r²SCAN gives an O atom (bonded to 1 In and 2 Zn; 2.88 Å from the defect) at an O vacancy holding two H (charge +2; as one H on metal and a hydroxyl; the missing O was bonded to 4 Zn; nearest metals Zn at 1.8 Å, Zn at 2.1 Å, Zn at 2.7 Å, Zn at 2.9 Å and Ga at 3.5 Å) in amorphous InGaZnO_x (In/Ga/Zn molar ratio 1/3/6) (remark: such values missed their lab check; a learned potential made the glass) a quadrupole coupling C_Q of ¹⁷O of 4.76 MHz and a field-gradient asymmetry η of 0.39.
r²SCAN+rVV10//rev-vdW-DF2 gives the surface reaction SiH4* → SiH3* + H* over PtSi(011), Si-terminated, axes b < a < c, with a preadsorbed Cl density of 6.3 per nm² (1.58 nm² cell) (remark: not checked against measurements; the surface itself rearranges) a reaction energy (each species adsorbed separately) of -0.23 eV.
HSE06 on r²SCAN geometries predicts that an O atom (bonded to 2 In, 1 Ga and 1 Zn; to 3 In and 1 Ga without the defect; 3.30 Å from the defect) at an O vacancy with one H 3.2 Å away (charge -1; as H on metal; the missing O was bonded to 1 In, 1 Ga and 2 Zn; the metals nearest to the vacant site are Ga at 1.5 Å, In at 1.9 Å, Zn at 2.2 Å, In at 3.0 Å and In at 3.6 Å) in amorphous In-Ga-Zn oxide (In:Ga:Zn = 2:1:2) (remark: such values missed their lab check; a learned potential made the glass; metals trap two of the electrons, and in HSE06 such forms are almost never as stable as charge +1) has a quadrupole coupling C_Q of ¹⁷O of 3.93 MHz.
r²SCAN gives an ordered alloy formed by replacing 1 out of every 16 Ru atoms with Zn in Ru (P63/mmc) (neutral Ru15Zn cell of symmetry P-6m2, in tension along [0001], other stresses relaxed) (remark: run without spin, though a magnetic state lies lower at the highest stress) a distance between the Ru-Ru neighbours that the load stretches most (at 0% tensile strain) of 2.640 Å, a distance between the Ru-Ru neighbours that the load stretches most (at 1% tensile strain) of 2.656 Å, a distance between the Ru-Ru neighbours that the load stretches most (at 2.5% tensile strain) of 2.682 Å, a distance between the Ru-Ru neighbours that the load stretches most (at 5% tensile strain) of 2.731 Å, a distance between the Ru-Ru neighbours that the load stretches most (at 7.5% tensile strain) of 2.807 Å and a distance between the Ru-Ru neighbours that the load stretches most (at 10% tensile strain) of 2.921 Å.
r²SCAN+rVV10//rev-vdW-DF2 predicts that SiH4* → SiH3* + H* over Si-terminated tetragonal MoSi2(112) in the presence of 9.7 CO per nm² (1.24 nm² cell) (remark: the same calculation in rev-vdW-DF2 missed its lab check on clean surfaces' barriers; the layer has a lower arrangement that the search missed; the surface itself rearranges; may include a further rebuilding of the surface; the top lies below the separated reactants or products) has an energy of the transition state relative to the gas-phase reactant of 0.67 eV.
r²SCAN gives Hf0.5Zr0.5O2 (polar orthorhombic Pca2₁) doped with Mg on 6.25% of the cation sublattice and charge-balanced by vacancies on 3.12% of O sites ((111) film at -2% biaxial strain, one quasi-random Hf15Zr15Mg2O62 cell, uniform polarization reversal with oxygen crossing the cation planes, through Pbcm) (remark: not checked against measurements) a switching barrier of 152.7 meV per formula unit, an energy of the reversed state relative to the start, with the dopants left in place of 10.5 meV per formula unit and a spontaneous polarization (half the charge switched along c) of 70.0 μC/cm².
r²SCAN predicts that the V_Ga-Ca_Ga complex in monoclinic Ga2O3 (on the Ga site with 4 O neighbours at a mean 1.84 Å and the Ga site with 6 O neighbours at a mean 2.00 Å, net spin 2 μB at charge 0 and 1 μB at charge -1) (remark: the same atoms are lower as another defect; the spin is unsure; the host also self-traps holes; such barriers missed their lab check, and real ones can be far lower) has a Marcus capture barrier (hole capture at charge -1) of 0.00 eV.
HSE06 ΔSCF on r²SCAN geometries predicts that a Ga atom (with a share of the trapped electrons; neighbours O at 1.89, 1.90 and 1.97 Å; nearest metal Zn at 2.47 Å; 3.17 Å from the defect) at interstitial H (charge -1; as a hydroxyl; nearest metals Zn at 2.5 Å, Ga at 2.5 Å, Zn at 2.6 Å, Zn at 2.7 Å and Zn at 3.0 Å) in a-GaZnO (Ga:Zn = 1:2) (remark: not checked against measurements; a learned potential made the glass; metals trap two of the electrons, and in HSE06 such forms are almost never as stable as charge +1; includes a lasting rearrangement of the glass; without the cell's charged background, about 0.2 eV higher per unit of positive charge) has a core-level Ga 2p binding-energy shift (relative to its element's mean in the defect-free film) of -0.80 eV.
rev-vdW-DF2 gives the band of the skeletal bend at CH bonded to two C and Cu (2 modes per cell) at the reacting site after the step RuCp2 → Ru(C5H5)* + C5H5* on clean Cu(111) surface (0.9 nm² cell) (remark: not checked against measurements; the product may have lower forms) an infrared intensity (per cell, field normal to the surface) of 0.0 km/mol.
RPBE//rev-vdW-DF2 predicts that CH3 adsorbed on Mo(321) precovered with 1.2 C6H6 per nm² (1.67 nm² cell) (remark: the same calculation in rev-vdW-DF2 missed its lab check on clean surfaces; the clean surface's cell may differ in width) has a change in adsorption energy from the clean surface (positive if weaker) of 0.07 eV.
optB86b-vdW on r²SCAN geometries predicts that Bi diffusion via vacancies in VN (P-6m2) (on V's site, paired with a vacancy of V, rich limits set by the pure elements or spontaneous vacancies, ignoring other compounds) (remark: the same calculation in r2SCAN missed its lab check; a structure wasn't relaxed in its final electronic state; diffusion in real samples may be far faster) has an activation energy of diffusion with equilibrium vacancies (V-rich) of 6.64 eV and an activation energy of diffusion with equilibrium vacancies (N-rich) of 3.90 eV.
r²SCAN+rVV10 predicts that the reaction HCl(g) → HCl(surface, split or whole) on 5.8 HCl nm⁻² on initially bare hexagonal La2O3(0001) (1.20 nm² cell) (remark: not checked against measurements; a rebuilt layer, which a real surface needn't reach) has a mean reaction energy (from zero up to this coverage) of -2.26 eV and a mean reaction energy (from 3.3 per nm² up to this coverage) of -2.14 eV.
r²SCAN+rVV10 predicts that the reaction O-H* + SiH2Cl2 → O-SiH2Cl* + HCl (first ligand exchange) on chlorinated α-Al2O3(0001) bearing 5.1 nm⁻² terminal Cl and 5.1 nm⁻² bridging OH (1.37 nm² cell) (remark: not checked against measurements) has an adsorption energy before reaction (negative if bound) of -0.25 eV, a reaction energy (from the separated reactants to the separated products) of 1.78 eV, a reaction energy (from the separated reactants to the separated products, at the best site found) of 0.90 eV, a reaction energy (from the separated reactants to the adsorbed products, before desorption) of 1.54 eV and a desorption energy of the gaseous product of 0.24 eV.
TASK on r²SCAN geometries predicts that the F-43m phase of InP with Ca-for-In substitution at 6.25% of the In positions (doping level 1.2×10²¹ cm⁻³) (periodic array of neutral dopants, at the undoped r2SCAN+rVV10 lattice, no spin-orbit coupling) (remark: the same calculation in HSE06 missed its lab check) has a rise of the absorption edge (undoped host with as many holes in rigid bands) of 0.502 eV, an optical effective mass (undoped host with as many holes in rigid bands) of 0.520 m_e and a unscreened plasma energy (undoped host with as many holes in rigid bands) of 1.80 eV.
transition-state theory on HSE06-D3(BJ)//r²SCAN+rVV10 predicts that the reaction O-Si(OEt)3* + H2O → O-Si(OH)(OEt)2* + EtOH (co-reactant's ligand exchange; following O-H* + Si(OEt)4 → O-Si(OEt)3* + EtOH; the grafted Si is bonded to two O of the surface) on hydroxylated m-HfO2(-111) (2.3 terminal OH nm⁻², 2.3 bridging OH nm⁻²) (1.31 nm² cell) (remark: r2SCAN+rVV10 missed its lab check on barriers; a higher saddle may lie on the way; the barrier may be largely the molecule's release from another site) has a log10 of the rate of crossing the barrier in s⁻¹ (from the gas at 1 Torr, per free site, 300 °C) of -2.8, a log10 of the rate of crossing the barrier in s⁻¹ (from the gas at 1 Torr, per free site, 400 °C) of -2.1, a log10 of the rate constant of crossing the barrier in s⁻¹ (from the adsorbed state, 100 °C) of -10.3, a log10 of the rate constant of crossing the barrier in s⁻¹ (from the adsorbed state, 200 °C) of -5.4, a log10 of the rate constant of crossing the barrier in s⁻¹ (from the adsorbed state, 300 °C) of -2.2 and a log10 of the rate constant of crossing the barrier in s⁻¹ (from the adsorbed state, 400 °C) of 0.0.
binary-encounter-Bethe (BEB) theory on G0W0 levels//ωB97X-D3(BJ) predicts that gaseous IrOF3 (name: trifluorooxoiridium) (remark: not checked against measurements) has a total electron-impact ionization cross section at 12 eV of 0.0117 Å², a total electron-impact ionization cross section at 15 eV of 0.336 Å², a total electron-impact ionization cross section at 20 eV of 1.86 Å², a total electron-impact ionization cross section at 30 eV of 4.90 Å², a total electron-impact ionization cross section at 50 eV of 8.04 Å² and a total electron-impact ionization cross section at 70 eV of 9.29 Å².
TASK predicts that an O vacancy near the interface of ZrO2/SiO2 on Si(001) (0.8 Å into the amorphous SiO2 from interface 3, the second interface of SiO2 with ZrO2, at a site bonded to 1 Si + 2 Zr) (remark: one site in one model; a metastable level in HSE06; a nearby site is lower; a lower state of another sort isn't counted; the same calculation in HSE06 missed its lab check) has a transition level above valence band of Si (+1/0) of 0.11 eV.
r²SCAN + Landauer transport predicts that the tin-containing Σ = 7 (321)[-111] symmetrical tilt boundary in face-centred cubic Ir (substituting for Ir, 3.62 solute atoms per nm²) (remark: this method missed its lab check on pure metals' clean boundaries; may not be converged) has a specific resistance added to the clean boundary's of 0.15 fΩ m², a specific resistance of 0.906 fΩ m², a mean electron reflection probability of 64.5 % and a Landauer conductance per area of 0.7121 ×10¹⁵ S/m².
r²SCAN-D4/SMD//B3LYP-D4 gives Si(SiH3)3-Cl + HF2⁻ (Si-Cl cleavage in water, cluster model of halogen-etched Si) (2 further explicit waters, etchant at 1 mol/L, associative path) (remark: this method missed its lab check; the change with temperature is unreliable; rough, as its top isn't a saddle) a log10 of the Eyring rate per bond in s⁻¹ (80 °C, 1 mol/L of etchant) of 8.5.
LAK on r²SCAN geometries predicts that an In atom (bonded to 5 O; to 6 O without the defect; 3.94 Å from the defect) at interstitial H (charge -1; as a hydroxyl; nearest metals In at 2.4 Å, In at 2.6 Å, Zn at 2.7 Å, Zn at 2.7 Å and In at 2.8 Å) in a-InZnO (In:Zn = 2:1) (remark: such values missed their lab check, which had only other elements; a learned potential made the glass; it may ionize in a larger cell; metals trap two of the electrons, and in HSE06 such forms are almost never as stable as charge +1) has a quadrupole coupling C_Q of ¹¹⁵In of 264 MHz.
ωB97X-D3(BJ) gives the TS of the protolysis SnCl4(g) + HBr(g) → SnBrCl3(g) + HCl(g) (singlet path) a Sn-Cl distance (breaking bond) of 2.51 Å, a Sn-Cl Mayer bond order (breaking bond) of 0.62, a H-Br distance (breaking bond) of 1.73 Å, a H-Br Mayer bond order (breaking bond) of 0.42, a Sn-Br distance (forming bond) of 2.69 Å and a Sn-Br Mayer bond order (forming bond) of 0.64.
DD-r²SCAN predicts that the Si_Y-N_O complex in C-type Y2O3 (in its lowest form at each charge) (remark: not checked against measurements) has a relaxation volume (charge -2, Fermi level at the valence band top) of 2.4 Å³, a relaxation volume (charge -2, Fermi level at the conduction band bottom) of -6.9 Å³, a slope of the formation energy with tensile biaxial strain in the (001) plane (charge -2, Fermi level at the valence band top, minimum over orientations) of -35 meV/%, a slope of the formation energy with tensile biaxial strain in the (001) plane (charge -2, Fermi level at the valence band top, maximum over orientations) of -10 meV/%, a slope of the formation energy with tensile strain under uniaxial stress along [110] (charge -2, Fermi level at the valence band top, minimum over orientations) of -81 meV/% and a slope of the formation energy with tensile strain under uniaxial stress along [110] (charge -2, Fermi level at the valence band top, maximum over orientations) of 64 meV/%.
HSE predicts that the V_Al-Sc_Al complex in w-AlN (charge 0, spin 3/2, about Cs symmetry, nucleus: N with 2 Al at 1.83 Å and 1 Sc at 2.00 Å, 3.23 Å from the atom with the most spin) has a net p spin on the atom (in its PAW sphere) of 0.286 electrons.
r²SCAN predicts that a vacant arsenic site near the boundary between the Al2O3 overlayer and indium-terminated InAs(001) (5.1 Å into the InAs from interface 1, the upper cation-terminated (001) face of InAs against Al2O3, at a site bonded to 4 In, Fermi level at the VBM of InAs, against grey As) (remark: one site in one model; the defect moves or rebonds away from this site; not checked against measurements) has a formation energy (charge -3) of 4.95 eV.
RPBE predicts that a regular Hf-O bond near the interface of amorphous HfO2 on amorphous SiO2 (model 2) (0.9 Å into the amorphous HfO2 from interface 1, total charge 0, reaction: among the atoms of Hf-O + H2, a step that breaks Hf-O and H-H and forms Hf-O, Hf-H, Hf-O and O-H) (remark: one path at one site in one model; may include a change elsewhere in the stack; the end differs between HSE06 and r2SCAN; not checked against measurements) has a reaction energy (final less initial state) of 0.54 eV.
r²SCAN predicts that Au_Mg in periclase (MgO) (charge -1) (remark: such values missed their lab check, which had only other elements; the frozen core may make Mg's shifts 10 to 20% too large) has an initial-state Mg 2p binding-energy shift from the perfect crystal (mean over 9 atoms 3.0 Å from the defect's centre) of -0.27 eV and an initial-state Mg 2p binding-energy shift from the perfect crystal (mean over 4 atoms 4.3 Å from the defect's centre) of -0.64 eV.
r²SCAN predicts that Mg at the coincidence boundary between Cu (111) and hexagonal wurtzite AlN (000-1) terminated by N (one solute atom per 0.72 nm², matched at 13:9 surface cells, rotated by 13.9°, AlN strained by -2.2% and -2.2%) (remark: this method missed its lab check; an idealized interface, with no sites tried inside the AlN; the cell's two interfaces act on each other across the thin layer; the fracture surfaces are metastable; the conductor would break within itself first; includes a transfer of charge that parted faces wouldn't have) has a Rice-Wang change in the work of separation per solute atom (negative if embrittling) (solute on the AlN fracture surface) of -2.21 eV and a change in the work of separation per area (solute on the AlN fracture surface) of -0.49 J/m².
RPBE on r²SCAN geometries gives Ta diffusion via vacancies in Ni2Al3 (P-3m1) (on Al's site, paired with a vacancy of Al) (remark: not checked against measurements; activation energies built on it missed their lab check) a migration barrier (within the (001) plane) of 0.84 eV, a upper bound on the migration barrier (in all three dimensions) of 0.97 eV and a top of the highest hop in which the guest moves (above the lowest guest-vacancy pair) of 0.84 eV.
r²SCAN gives Ni on In's site at the In core of the Lomer edge dislocation in InP (F-43m) (Burgers vector 1/2⟨110⟩, line along ⟨110⟩, glide plane (001), core structure: 5/7 ring, one defect per 16.7 Å of line) (remark: the crystal between the cell's cores is strongly sheared) a distance from Ni to its nearest atom (at the core, charge +1) of 2.19 Å, a Löwdin charge of Ni (at the core, charge +1) of 0.71 e, a Hirshfeld moment of Ni (at the core, charge +1) of 1.01 μB, a distance of its best site from the core's centre (charge +1) of 2.8 Å and an excess Voronoi volume of its best site in the clean core (charge +1) of 5.7 %.
DD-PBE0 on HSE06 geometries gives the Y_Hf-Ta_Hf complex in HfZrO4 (Pc) (polar orthorhombic phase, Hf and Zr in alternate (001) planes, charge +1, spin 1/2, about C1 symmetry, nucleus: Y with 7 O at 2.15 to 2.42 Å, part of the defect, 4.64 Å from the atom with the most spin) (remark: a lower, rearranged state exists; the isotropic part lacks core polarization) an isotropic ⁸⁹Y hyperfine coupling a of -2.83 MHz and an axial ⁸⁹Y hyperfine coupling b (A∥ = a + 2b) of -1.66 MHz.
HSE gives the Li_i-V_Si complex in c-Si (charge +1, spin 1, about C3v symmetry, nucleus: Si with 4 Si at 2.35 to 2.39 Å, 6.68 Å from the atom with the most spin, mean of 3 alike) (remark: the isotropic part lacks core polarization) an isotropic ²⁹Si hyperfine coupling a of 3.22 MHz and an axial ²⁹Si hyperfine coupling b (A∥ = a + 2b) of 1.15 MHz.
r²SCAN+rVV10 gives the band of the antisymmetric N-C stretch of CH3 bonded to N (mixed with the rock of CH3 bonded to N; one mode per cell) at the reacting site after the step O-H* + SiMe2(NMe2)2 → O-SiMe2(NMe2)* + HNMe2 on α-cristobalite SiO2(101) with 4.9 single silanols per nm² (1.6 nm² cell) (remark: not checked against measurements; the product may have lower forms) an infrared intensity (per cell, field normal to the surface) of 2.2 km/mol.